compound, space group, case, functional, remark, result
NaTl, Cmcm, "r2SCAN structure, axes c < b < a", PBEsol + Boltzmann transport with a constant mean free path, not checked against measurements, "transverse ordinary magnetoresistance Δρ/ρ0 (three-axis mean, B × mean free path = 100 T·nm) 4.5 %; transverse ordinary magnetoresistance Δρ/ρ0 (three-axis mean, B × mean free path = 1000 T·nm) 87 %; longitudinal orbital magnetoresistance Δρ/ρ at Bℓ = 100 T nm, averaged over three axes 2.0 %; longitudinal orbital magnetoresistance Δρ/ρ at Bℓ = 1000 T nm, averaged over three axes 26 %"
amorphous oxide with a metal composition of In:Ga:Zn = 5:1:6, -, "Ga atom (bonded to 4 O; 3.15 Å from the defect) at interstitial H (charge -1; as H on metal; nearest metals In at 1.9 Å, Zn at 1.9 Å, Zn at 2.4 Å, In at 2.5 Å and Ga at 3.2 Å)", DFT-r2SCAN, such values missed their lab check; a learned potential made the glass; usually not the lowest form at this charge, ⁷¹Ga quadrupolar coupling constant C_Q -18.3 MHz; EFG tensor asymmetry 0.50
clean W(110) surface, -, "reaction MoF6 → MoF5* + F* at a full inhibitor layer of bis(dimethylamino)dimethylsilane (bound by SiMe2(NMe2)2 → SiC4H12N* + C2H6N*; 1.3 per nm²), 1.48 nm² of surface per supercell", optB88-vdW//r2SCAN+rVV10, "not checked against measurements; other bonds change too; the inhibitors move aside, over an unknown barrier", E(adsorbed products) − E(separated reactants) -3.79 eV
amorphous HfO2/amorphous Al2O3 heterostructure, -, O atom (bonded to 1 Al at 1.80 Å and 2 Hf at 2.00 to 2.28 Å; 4.4 Å from the defect's centre; 1.4 Å into the amorphous HfO2 from the interface) at an O vacancy (charge +2; 1.0 Å into the amorphous Al2O3 from the interface) in a stack, r2SCAN ΔSCF on HSE06 geometries, atoms' shifts narrowly missed their lab check; one small model of the interface; includes a wider rearrangement of the stack, O 1s chemical shift from the average binding energy in the bulk-like region of the amorphous HfO2 in the absence of the defect 0.49 eV
formation of AlCl2 and SiCl4 from AlCl3 and SiCl3 via gas-phase abstraction, -, -, r2SCAN-D4//ωB97X-D3(BJ), the same calculation in ωB97M-V missed its lab check on activation energies, "enthalpy of activation at 298 K (doublet pathway, from separated reactants) 31.0 kJ/mol"
the reaction Mo((CH3)3CNH)((CH3)3CN)(NH)* → Mo((CH3)3CN)2(NH)* + H* on Mo/N-terminated β-Mo2N(001), -, -, harmonic transition-state theory on optB88-vdW//rev-vdW-DF2, the same calculation in rev-vdW-DF2 missed its lab check on barriers, "log10 of the forward rate constant in s⁻¹ at 200 °C 3.6; log10 of the forward rate constant in s⁻¹ at 300 °C 5.3; log10 of the forward rate constant in s⁻¹ at 400 °C 6.5; log₁₀(k_−1/s⁻¹), reverse step, per site with θ = 1 for each reacting adsorbate, T = 300 °C 2.0"
OH adsorbed on α-cristobalite SiO2(101) with 4.9 single silanols per nm², -, "coverage 0.61 per nm², intact", r2SCAN+rVV10, this method missed its lab check, Ead (negative values indicate attraction to the surface) -0.58 eV
β-Ga2O3, No. 12, "C_{O}-N_{O}, charge 0, spin 1/2, on the O site with 3 Ga at a mean 1.87 Å and the O site with 3 Ga at a mean 1.87 Å, about Cs symmetry, nucleus: C with 1 N at 1.43 Å and 3 Ga at 2.01 to 2.06 Å, part of the defect and with the most spin", DD-PBE0 on HSE06 geometries, this charge is never the stable one, carbon-13 contact hyperfine coupling 40.6 MHz; b(¹³C) (where A∥ = a + 2b) 49.0 MHz; atomic spin population (Voronoi partitioning) 0.502 electrons